First-principles data

With PBEsol on HSE06 geometries, we obtain for the v<sub>N</sub> defect in beta-Si<sub>3</sub>N<sub>4</sub> (charge +2, spin 1/2, on the N site with 3 Si at a mean 1.73 Å, about Cs symmetry, nucleus: N with 3 Si at 1.68 to 1.76 Å, 1.68 Å from the atom with the most spin, mean of 4 alike) (remark: this charge is never the stable one) a ¹⁴N Fermi contact hyperfine constant of 3.61 MHz, a ¹⁴N anisotropic hyperfine constant b (A∥ = a + 2b) of 1.17 MHz, a ¹⁴N nuclear quadrupole coupling constant of -2.03 MHz and a net unpaired spin inside the atomic Voronoi polyhedron of 0.023 electrons.

Calculations on v<sub>N</sub>-v<sub>B</sub> in h-BN (P6<sub>3</sub>/mmc) (at the measured lattice, charge -1, spin 1/2, about C2v symmetry, nucleus: N with 3 B at 1.43 to 1.47 Å, 2.49 Å from the atom with the most spin, mean of 2 alike) with HSE06 yield a ¹⁴N Fermi contact hyperfine constant of 7.04 MHz, a ¹⁴N anisotropic hyperfine constant b (A∥ = a + 2b) of 1.13 MHz, a ¹⁴N nuclear quadrupole coupling constant of -0.05 MHz, a net unpaired spin inside the atomic Voronoi polyhedron of 0.017 electrons, a s-projected spin magnetization within the atom's PAW sphere of 0.003 electrons and a p contribution to the site's PAW-sphere spin magnetisation of 0.013 electrons.

Calculations on v<sub>O</sub>-B<sub>Si</sub> in sinoite (Si<sub>2</sub>N<sub>2</sub>O) (charge 0, spin 1/2, about C1 symmetry, nucleus: N with 3 Si at 1.72 to 1.73 Å, 1.73 Å from the atom with the most spin) with DD-PBE0 on HSE06 geometries yield a ¹⁴N Fermi contact hyperfine constant of 22.7 MHz, a ¹⁴N anisotropic hyperfine constant b (A∥ = a + 2b) of 3.47 MHz, a ¹⁴N nuclear quadrupole coupling constant of -2.15 MHz and a net unpaired spin inside the atomic Voronoi polyhedron of 0.068 electrons.

With HSE06, we obtain for N on O's site next to a vacancy of Ga in β-Ga2O3 (C2/m) (charge -1, spin 1/2, on the Ga site with 4 O at a mean 1.84 Å and the O site with 3 Ga at a mean 1.87 Å, about C1 symmetry, nucleus: N with 1 O at 1.34 Å and 2 Ga at 1.93 to 2.12 Å, part of the defect and with the most spin) (remark: this charge is never the stable one) a ¹⁴N Fermi contact hyperfine constant of 31.2 MHz, a ¹⁴N anisotropic hyperfine constant b (A∥ = a + 2b) of 34.5 MHz, a ¹⁴N nuclear quadrupole coupling constant of -4.58 MHz, a nuclear quadrupole coupling asymmetry η of 0.87, a net unpaired spin inside the atomic Voronoi polyhedron of 0.665 electrons and a s-projected spin magnetization within the atom's PAW sphere of 0.019 electrons.

Calculations on Mg on Al's site in wurtzite AlN (P63mc) (charge 0, spin 1/2, about C3v symmetry, nucleus: N with 4 Al at 1.89 to 1.90 Å, 2.9 Å from the atom with the most spin, mean of 3 alike) with HSE06 yield a ¹⁴N Fermi contact hyperfine constant of 2.63 MHz, a ¹⁴N anisotropic hyperfine constant b (A∥ = a + 2b) of 3.08 MHz, a ¹⁴N nuclear quadrupole coupling constant of 0.36 MHz, a nuclear quadrupole coupling asymmetry η of 0.15, a net unpaired spin inside the atomic Voronoi polyhedron of 0.054 electrons and a s-projected spin magnetization within the atom's PAW sphere of 0.002 electrons.

With r²SCAN on HSE06 geometries, we obtain for the N<sub>Ga</sub> defect in wurtzite GaN (charge -1, spin 1/2, about Cs symmetry, nucleus: N with 2 N at 1.46 Å, part of the defect and with the most spin) (remark: in a test radical the isotropic part was over 25% off the all-electron value) a ¹⁴N Fermi contact hyperfine constant of 66.1 MHz and a ¹⁴N anisotropic hyperfine constant b (A∥ = a + 2b) of 40.3 MHz.

Calculations on v<sub>C</sub>-N<sub>C</sub> in diamond (C) (charge -2, spin 1/2, about Cs symmetry, nucleus: N with 3 C at 1.46 Å, part of the defect, 2.73 Å from the atom with the most spin) with PBEsol on HSE06 geometries yield a ¹⁴N Fermi contact hyperfine constant of -1.88 MHz, a ¹⁴N anisotropic hyperfine constant b (A∥ = a + 2b) of -0.15 MHz, a ¹⁴N nuclear quadrupole coupling constant of -6.99 MHz and a net unpaired spin inside the atomic Voronoi polyhedron of 0.006 electrons.

Calculations on N<sub>O</sub>-C<sub>O</sub> in α-Al<sub>2</sub>O<sub>3</sub> (R-3c) (charge 0, spin 1/2, about C1 symmetry, nucleus: N with 1 C at 1.54 Å and 3 Al at 1.84 to 1.95 Å, part of the defect, 1.54 Å from the atom with the most spin) with PBEsol on HSE06 geometries yield a ¹⁴N Fermi contact hyperfine constant of -0.35 MHz, a ¹⁴N anisotropic hyperfine constant b (A∥ = a + 2b) of 5.22 MHz, a ¹⁴N nuclear quadrupole coupling constant of 3.87 MHz and a net unpaired spin inside the atomic Voronoi polyhedron of 0.092 electrons.

Calculations on N<sub>Si</sub>-C<sub>Si</sub> in diamond cubic Si (Fd-3m) (charge 0, spin 1/2, about C3v symmetry, nucleus: N with 3 Si at 1.83 Å, part of the defect, 3.56 Å from the atom with the most spin) with r²SCAN on HSE06 geometries (remark: sensitive to the k-mesh; rough, as it's sensitive to the k-mesh; in a test radical the isotropic part was over 25% off the all-electron value) yield a ¹⁴N Fermi contact hyperfine constant of 5.43 MHz and a ¹⁴N anisotropic hyperfine constant b (A∥ = a + 2b) of 0.14 MHz.

Calculations on N<sub>i</sub>-N<sub>i</sub> in monoclinic HfO<sub>2</sub> (charge -1, spin 1/2, about Ci symmetry, nucleus: N with 1 N at 1.16 Å and 3 Hf at 2.12 to 2.82 Å, part of the defect and with the most spin, mean of 2 alike) with HSE06 yield a ¹⁴N Fermi contact hyperfine constant of 4.38 MHz, a ¹⁴N anisotropic hyperfine constant b (A∥ = a + 2b) of 19.9 MHz, a ¹⁴N nuclear quadrupole coupling constant of 3.79 MHz, a nuclear quadrupole coupling asymmetry η of 0.21, a net unpaired spin inside the atomic Voronoi polyhedron of 0.358 electrons and a s-projected spin magnetization within the atom's PAW sphere of 0.005 electrons.

Calculations on the N<sub>O</sub> defect in anatase TiO<sub>2</sub> (charge +2, spin 1/2, about Cs symmetry, nucleus: N with 1 O at 1.37 Å and 3 Ti at 1.97 to 2.69 Å, part of the defect and with the most spin) with HSE06 (remark: this charge is never the stable one) yield a ¹⁴N Fermi contact hyperfine constant of 29.2 MHz, a ¹⁴N anisotropic hyperfine constant b (A∥ = a + 2b) of 37.7 MHz, a net unpaired spin inside the atomic Voronoi polyhedron of 0.718 electrons, a s-projected spin magnetization within the atom's PAW sphere of 0.019 electrons and a p contribution to the site's PAW-sphere spin magnetisation of 0.486 electrons.